First-principles data

Crystal & Case & Theory & Remark & Result \\
\hline
clean Si(001)-(2×1) surface & reaction GeCl2(g) → GeCl2* (addition to dangling bonds; the Ge atom bridges the two sites) at neighbouring atoms of two dimers in one row (bare Si and bare Si), lateral cell area of 2.36 nm² & r2SCAN+rVV10 & a state with two lone dangling bonds may have a lower, spin-polarized form & zero-point correction to the reaction energy (from the separated reactants to the product) 0.05 eV \\
a-Si2N2O (1.7 NH2 nm⁻², 3.4 OH nm⁻², 3.4 NH nm⁻²) & etch step (*NH)(*O)SiF2 + HF(g) + H2O(g) → (*O)SiF3···*NH2 + H2O(g) (HF adding across the Si-N back bond, with H2O as the proton's relay; once the site has reacted with 1 HF), 1.18 nm² cell, at the silicon atom that initially has bonds of 1.58 and 1.60 Å to fluorine, 1.62 Å to oxygen and 1.68 Å to nitrogen & r2SCAN+rVV10 & its edge-sharing tetrahedra may be unusually reactive; one patch of a glass that a learned potential made; one site of one small amorphous model; other bonds change too; the surface is metastable, as it has a lower form & zero-point correction to the reaction energy (from the separated reactants to the separated products) 0.16 eV \\
H-terminated Ge(100)-(2×1) (one H per dimer atom) & etch step (*Ge)GeF3 + H2O(g) → *GeH + GeF3(OH)(g) (H2O breaking the last Ge-Ge back bond; once the site has reacted with 2 HF), 1.28 nm² slab model & r2SCAN+rVV10 & may include the relief of strain in an etched pit & zero-point correction to the reaction energy (from the separated reactants to the separated products) -0.04 eV \\
HfO2 (amorphous, bare surface) & reaction Hf(NMe2)4 → Hf(NMe2)3* + NMe2* (dissociative adsorption), lateral cell size 1.19 nm² & r2SCAN+rVV10 & one patch of a glass that a learned potential made & zero-point correction to the reaction energy (from the separated reactants to the product) 0.00 eV \\
otherwise H-covered 4H-SiC(000-1) & reaction SiH2(g) → SiH2* (addition to dangling bonds; the Si atom bridges the two sites) at two neighbouring top atoms (bare C and bare C), 0.98 nm² cell & r2SCAN+rVV10 & a structure isn't fully relaxed & zero-point correction to the reaction energy (from the separated reactants to the product) 0.20 eV \\
β-Si3N4(0001) with 6.0 NH2 and 6.0 NH per nm² & etch step (*N)2(*NH)Si(NH2) + HBr(g) → (*N)2(*NH)SiBr + NH3(g) (HBr replacing NH2), 1.50 nm² cell & r2SCAN+rVV10 & - & zero-point correction to the reaction energy (from the separated reactants to the separated products) 0.06 eV \\
surface-fluorinated β-Ga2O3(010), 11.6 F nm⁻² & ligand transfer F* + AlCl(CH3)2 → Cl* + AlF(CH3)2, which hands Cl to a top Ga atom (originally bonded to 3 F and 2 O; already with 2 Cl in place of as many F), A = 1.37 nm² per surface cell & r2SCAN+rVV10 & other bonds change too; the ligand ends on another atom; the surface is metastable, as it has a lower form & zero-point correction to the reaction energy (from the separated reactants to the separated products) 0.00 eV \\
Mo(110) with a terrace F coverage of 3.6 nm⁻² & etch step *MoF4 + *F → MoF5(g) (the Mo is an adatom, and takes F from the terrace), A = 1.12 nm² per surface cell & r2SCAN+rVV10 & the open-shell product is less sure & zero-point correction to the reaction energy (to the separated products) 0.00 eV \\
bare TiN(100) facet & reaction RuCp2 → Ru(C5H5)* + C5H5* (dissociative adsorption), lateral cell area of 1.16 nm² & r2SCAN+rVV10 & - & zero-point correction to the reaction energy (from the separated reactants to the product) -0.07 eV \\
clean Si(001)-2×1, strained by +3.0% in its plane & reaction Pb (adatom) + Si (top layer) → Pb (top layer) + Si (adatom) (an adatom's exchange into the top layer), 2.51 nm² cell & r2SCAN+rVV10 & - & zero-point correction to the reaction energy -0.01 eV \\
non-crystalline SiO2 with 4.1 surface OH per nm² & reaction O-H* + O-Hf(NEtMe)3* → (O)2Hf(NEtMe)2* + HNEtMe (later ligand exchange; following O-H* + Hf(NEtMe)4 → O-Hf(NEtMe)3* + HNEtMe; the grafted Hf is bonded to one O of the surface), lateral cell area of 1.45 nm² & r2SCAN+rVV10 & may be largely strain; one patch of a glass that a learned potential made & zero-point correction to the reaction energy (to the separated products) -0.01 eV \\
phosphosilicate glass with one P to eight Si (modelled as Si32P4O74) & reaction Si-O + HCl → Si-Cl + H-O of one molecule with one Si-O bond, at one 1.62 Å bond picked as typical, with the attacked Si bonded to 4 O, and the leaving O to 2 Si at an angle of 141° to the bond & r2SCAN+rVV10 & the glass is a bond-switching model; other bonds change too & zero-point correction to the reaction energy (from the free gas and the empty glass) 0.11 eV \\
LaAlO3 with an amorphous structure & reaction La-O + HF → La-F + H-O of one molecule with one La-O bond, single 2.79 Å bond chosen for low ETS, 6 O around the attacked La and 4 La around the leaving O, whose other bonds make 87°, 127° and 130° with this one & r2SCAN+rVV10 & a learned potential made the glass; other bonds change too; the molecule falls apart with no barrier; the attacked bond doesn't fully break & zero-point correction to the reaction energy (from the free gas and the empty glass) 0.12 eV \\
HfAl2O5 with an amorphous structure & reaction Al-O + HF → Al-F + H-O of one molecule with one Al-O bond, representative scissile bond of 1.84 Å, attacked Al center 6-fold coordinated by O, departing O 3-fold by Al, angled 98° and 105° from that bond & r2SCAN+rVV10 & a learned potential made the glass; other bonds change too; the molecule splits at another bond first; the attacked bond doesn't fully break & zero-point correction to the reaction energy (from the free gas and the empty glass) 0.13 eV \\
hydroxylated wurtzite ZnO(0001) with 5.6 bridging OH/nm² & reaction OH* + MeSO3H → O3SMe* + H2O (surface group's replacement), lateral cell area of 1.08 nm² & r2SCAN+rVV10 & the polar slab has an unscreened field; the product isn't quite the equation's & zero-point correction to the reaction energy (from the separated reactants to the separated products) -0.03 eV \\
dimerized Si0.5Ge0.5(100)-(2×1) with all dimer atoms singly capped by fluorine & etch step (*Si)2SiF2 → the surface without it + SiF2(g) (SiF2 leaving; once the site has reacted with 1 F2), Si site, nearest neighbors before the step: F 1.59 Å, F 1.59 Å, Si 2.34 Å, Si 2.34 Å, bond broken: 2.34 Å, cell area: 1.22 nm² & r2SCAN+rVV10 & one random arrangement of the alloy & zero-point correction to the reaction energy (to the separated products) -0.11 eV \\